Computed values

| Compound | System | Functional | Remark | Result |
|---|---|---|---|---|
| amorphous 2:1:3 indium-gallium-zinc oxide | O atom (bonded to 1 In and 3 Zn at 1.90 to 2.19 Å), pristine structure from quench run 7 | r2SCAN with semicore states | such values missed their lab check; a learned potential made the glass | nuclear quadrupole coupling constant C_Q of ¹⁷O -2.47 MHz |
| amorphous Ga-Zn oxide (Ga:Zn = 1:1) | O atom (bonded to 1 Ga and 3 Zn; 3.63 Å from the defect) at interstitial H (charge +1; as a hydroxyl; nearest metals Ga at 2.4 Å, Zn at 2.4 Å, Ga at 2.7 Å, Ga at 2.7 Å and Zn at 2.9 Å) | r2SCAN meta-GGA | such values missed their lab check; a learned potential made the glass; includes a lasting rearrangement of the glass | nuclear quadrupole coupling constant C_Q of ¹⁷O 3.13 MHz; electric-field-gradient (EFG) asymmetry η 0.32 |
| non-crystalline In-Zn oxide of metal composition In:Zn = 5:1 | O atom (bonded to 4 In; 3.65 Å from the defect) at an O vacancy (charge 0; the missing O was bonded to 3 In; nearest metals In at 1.5 Å, In at 1.9 Å, In at 2.7 Å, In at 2.8 Å and Zn at 2.9 Å) | r2SCAN meta-GGA | such values missed their lab check; a learned potential made the glass | nuclear quadrupole coupling constant C_Q of ¹⁷O 2.35 MHz; electric-field-gradient (EFG) asymmetry η 0.78 |
| non-crystalline In-Zn oxide of metal composition In:Zn = 1:3 | O atom (bonded to 1 In and 3 Zn; 3.03 Å from the defect) at interstitial H (charge +1; as a hydroxyl; nearest metals Zn at 2.3 Å, Zn at 2.4 Å, In at 2.7 Å, Zn at 2.9 Å and Zn at 3.2 Å) | LAK on r2SCAN geometries | such values missed their lab check; a learned potential made the glass; includes a lasting rearrangement of the glass; the sign means little, as η is near 1 | nuclear quadrupole coupling constant C_Q of ¹⁷O -2.22 MHz |
| non-crystalline Ga-Zn oxide of metal composition Ga:Zn = 2:1 | O atom (bonded to 2 Ga and 1 Zn; 3.32 Å from the defect) at an O vacancy (charge 0; the missing O was bonded to 2 Ga and 1 Zn; nearest metals Zn at 1.3 Å, Ga at 1.6 Å, Ga at 2.8 Å, Ga at 3.2 Å and Ga at 3.5 Å) | LAK on r2SCAN geometries | such values missed their lab check; a learned potential made the glass; includes a lasting rearrangement of the glass | nuclear quadrupole coupling constant C_Q of ¹⁷O 3.16 MHz |
| non-crystalline In-Ga oxide of metal composition In:Ga = 1:5 | O atom (bonded to 3 Ga; 2.51 Å from the defect) at interstitial H (charge -1; as H on metal; nearest metals Ga at 1.6 Å, Ga at 1.7 Å, Ga at 2.7 Å, Ga at 3.1 Å and Ga at 3.1 Å) | r2SCAN meta-GGA | such values missed their lab check; a learned potential made the glass; usually not the lowest form at this charge | nuclear quadrupole coupling constant C_Q of ¹⁷O 5.31 MHz; electric-field-gradient (EFG) asymmetry η 0.41 |
| amorphous In-Zn oxide (In:Zn = 2:1) | O atom (bonded to 3 In and 1 Zn at 2.02 to 2.19 Å), defect-free, quenched sample 6 | LAK on r2SCAN geometries | such values missed their lab check; a learned potential made the glass; the sign means little, as η is near 1 | nuclear quadrupole coupling constant C_Q of ¹⁷O -1.59 MHz |
| amorphous In-Ga-Zn oxide (In:Ga:Zn = 3:2:1) | O atom (bonded to 3 In; 3.76 Å from the defect) at an O vacancy holding one H (charge -1; as H on metal; the missing O was bonded to 1 In, 2 Ga and 1 Zn; nearest metals Ga at 1.8 Å, In at 1.9 Å, Ga at 2.3 Å, Zn at 2.3 Å and Ga at 3.5 Å) | r2SCAN meta-GGA | such values missed their lab check; a learned potential made the glass; metals trap two of the electrons, and in HSE06 such forms are almost never as stable as charge +1 | nuclear quadrupole coupling constant C_Q of ¹⁷O -4.67 MHz; electric-field-gradient (EFG) asymmetry η 0.63 |
| non-crystalline Ga-Zn oxide of metal composition Ga:Zn = 5:1 | O atom (bonded to 3 Ga; 2.85 Å from the defect) at an O vacancy (charge 0; the missing O was bonded to 3 Ga; nearest metals Ga at 1.5 Å, Ga at 1.5 Å, Ga at 2.0 Å, Ga at 3.2 Å and Zn at 3.3 Å) | HSE06 on r2SCAN geometries | such values missed their lab check; a learned potential made the glass | nuclear quadrupole coupling constant C_Q of ¹⁷O 6.29 MHz |
| amorphous In-Ga oxide (In:Ga = 1:2) | O atom (bonded to 3 Ga at 1.84 to 1.90 Å), defect-free, quenched sample 4 | r2SCAN with semicore states | such values missed their lab check; a learned potential made the glass | nuclear quadrupole coupling constant C_Q of ¹⁷O 5.13 MHz |
| amorphous 2:3:1 indium-gallium-zinc oxide | O atom (bonded to 2 In and 2 Ga; 3.51 Å from the defect) at interstitial H (charge +1; as a hydroxyl; nearest metals Ga at 2.5 Å, Ga at 2.6 Å, Ga at 2.6 Å, Zn at 2.7 Å and In at 2.8 Å) | LAK on r2SCAN geometries | such values missed their lab check; a learned potential made the glass | nuclear quadrupole coupling constant C_Q of ¹⁷O -2.04 MHz |
| non-crystalline In-Zn oxide of metal composition In:Zn = 1:5 | O atom (bonded to 1 In and 3 Zn; 3.75 Å from the defect) at interstitial H (charge -1; as a hydroxyl; nearest metals Zn at 2.3 Å, Zn at 2.3 Å, Zn at 2.6 Å, In at 2.6 Å and In at 2.6 Å) | r2SCAN meta-GGA | such values missed their lab check; a learned potential made the glass; metals trap two of the electrons, and in HSE06 such forms are almost never as stable as charge +1 | nuclear quadrupole coupling constant C_Q of ¹⁷O 1.77 MHz; electric-field-gradient (EFG) asymmetry η 0.49 |
| amorphous 1:3:6 indium-gallium-zinc oxide | O atom (bonded to 1 In, 1 Ga and 1 Zn; 3.07 Å from the defect) at an O vacancy holding one H (charge -1; as H on metal; the missing O was bonded to 1 In, 1 Ga and 2 Zn; nearest metals Zn at 1.5 Å, Ga at 1.7 Å, Zn at 2.0 Å, In at 2.6 Å and Ga at 3.5 Å) | LAK on r2SCAN geometries | such values missed their lab check; a learned potential made the glass; metals trap two of the electrons, and in HSE06 such forms are almost never as stable as charge +1; the sign means little, as η is near 1 | nuclear quadrupole coupling constant C_Q of ¹⁷O 3.98 MHz |
| InGaZnO₄ quenched into the amorphous state at 3 K ps⁻¹ | O atom (bonded to 2 In, 1 Ga and 1 Zn; 3.62 Å from the defect) at an O vacancy (charge +2; the missing O was bonded to 2 In, 1 Ga and 1 Zn; nearest metals Zn at 2.3 Å, Ga at 2.3 Å, In at 2.4 Å, In at 2.4 Å and Zn at 3.7 Å) | LAK on r2SCAN geometries | such values missed their lab check; a learned potential made the glass; the sign means little, as η is near 1 | nuclear quadrupole coupling constant C_Q of ¹⁷O 1.40 MHz |
| amorphous In-Ga-Zn oxide (In:Ga:Zn = 10:1:1) | O atom (neighbours In at 2.01 Å (which has 5 O), In at 2.08 Å (6 O); 3.85 Å from the defect) at an O vacancy (charge +2; the missing O was bonded to 2 In and 1 Ga; nearest metals Ga at 1.3 Å, In at 2.4 Å, In at 2.5 Å, Zn at 2.9 Å and In at 3.3 Å) | r2SCAN meta-GGA | such values missed their lab check; a learned potential made the glass; includes a lasting rearrangement of the glass | nuclear quadrupole coupling constant C_Q of ¹⁷O -5.32 MHz; electric-field-gradient (EFG) asymmetry η 0.84 |
| amorphous In-Ga-Zn oxide (In:Ga:Zn = 1:2:1) | O atom (bonded to 1 In, 2 Ga and 1 Zn; to 1 In and 2 Ga without the defect; 3.71 Å from the defect) at interstitial H (charge +1; as a hydroxyl; nearest metals Zn at 2.4 Å, Ga at 2.5 Å, In at 2.7 Å, Zn at 2.8 Å and Zn at 2.9 Å) | r2SCAN meta-GGA | such values missed their lab check; a learned potential made the glass; the sign means little, as η is near 1 | nuclear quadrupole coupling constant C_Q of ¹⁷O 2.65 MHz; electric-field-gradient (EFG) asymmetry η 0.95 |
| amorphous In-Ga-Zn oxide (In:Ga:Zn = 1:3:2) | O atom (bonded to 1 Ga and 3 Zn at 1.89 to 2.06 Å), defect-free, quenched sample 8 | r2SCAN with semicore states | such values missed their lab check; a learned potential made the glass | nuclear quadrupole coupling constant C_Q of ¹⁷O -2.88 MHz |
| amorphous In-Ga oxide (In:Ga = 3:1) | O atom (bonded to 2 In and 1 Ga; 3.64 Å from the defect) at an O vacancy (charge +2; the missing O was bonded to 2 In and 1 Ga; nearest metals Ga at 2.1 Å, In at 2.5 Å, In at 2.7 Å, In at 3.1 Å and In at 3.2 Å) | HSE06 on r2SCAN geometries | such values missed their lab check; a learned potential made the glass | nuclear quadrupole coupling constant C_Q of ¹⁷O 6.17 MHz |
| amorphous In-Ga-Zn oxide (In:Ga:Zn = 1:4:1) | O atom (bonded to 2 In, 1 Ga and 1 Zn; 3.22 Å from the defect) at an O vacancy (charge +2; the missing O was bonded to 1 In, 2 Ga and 1 Zn; nearest metals In at 2.4 Å, Ga at 2.5 Å, Zn at 2.7 Å, Ga at 2.8 Å and Zn at 3.2 Å) | HSE06 on r2SCAN geometries | such values missed their lab check; a learned potential made the glass; includes a lasting rearrangement of the glass | nuclear quadrupole coupling constant C_Q of ¹⁷O 2.01 MHz |
| amorphous 3:1:1 indium-gallium-zinc oxide | O atom (bonded to 1 In and 2 Ga; 3.18 Å from the defect) at an O vacancy holding one H (charge +1; as H on metal; the missing O was bonded to 1 In and 2 Ga; nearest metals Ga at 1.9 Å, Ga at 2.2 Å, In at 2.8 Å, In at 3.4 Å and In at 3.5 Å) | HSE06 on r2SCAN geometries | such values missed their lab check; a learned potential made the glass | nuclear quadrupole coupling constant C_Q of ¹⁷O 5.87 MHz |
| non-crystalline In-Zn oxide of metal composition In:Zn = 1:2 | O atom (bonded to 3 In and 1 Zn at 2.00 to 2.20 Å), pristine structure from quench run 4 | LAK on r2SCAN geometries | such values missed their lab check; a learned potential made the glass; the sign means little, as η is near 1 | nuclear quadrupole coupling constant C_Q of ¹⁷O 1.95 MHz |
| non-crystalline Ga-Zn oxide of metal composition Ga:Zn = 1:5 | O atom (bonded to 4 Zn at 1.90 to 2.03 Å), pristine structure from quench run 4 | LAK on r2SCAN geometries | such values missed their lab check; a learned potential made the glass | nuclear quadrupole coupling constant C_Q of ¹⁷O 2.17 MHz |
| amorphous In-Ga oxide (In:Ga = 2:1) | O atom (bonded to 1 In and 2 Ga; 3.26 Å from the defect) at an O vacancy (charge 0; the missing O was bonded to 2 In and 1 Ga; nearest metals Ga at 1.6 Å, In at 2.0 Å, In at 2.6 Å, In at 3.1 Å and In at 3.4 Å) | LAK on r2SCAN geometries | such values missed their lab check; a learned potential made the glass | nuclear quadrupole coupling constant C_Q of ¹⁷O 4.37 MHz |
| non-crystalline In-Ga oxide of metal composition In:Ga = 1:1 | O atom (bonded to 2 In and 1 Ga; 3.15 Å from the defect) at interstitial H (charge -1; as a hydroxyl; nearest metals Ga at 2.6 Å, In at 2.6 Å, In at 2.6 Å, Ga at 3.1 Å and In at 3.2 Å) | r2SCAN meta-GGA | such values missed their lab check; a learned potential made the glass; it may ionize in a larger cell; metals trap two of the electrons, and in HSE06 such forms are almost never as stable as charge +1; includes a lasting rearrangement of the glass | nuclear quadrupole coupling constant C_Q of ¹⁷O 3.27 MHz; electric-field-gradient (EFG) asymmetry η 0.68 |
| amorphous 1:1:4 indium-gallium-zinc oxide | O atom (bonded to 4 Zn at 1.95 to 2.02 Å), pristine structure from quench run 6 | r2SCAN with semicore states | such values missed their lab check; a learned potential made the glass | nuclear quadrupole coupling constant C_Q of ¹⁷O 1.93 MHz |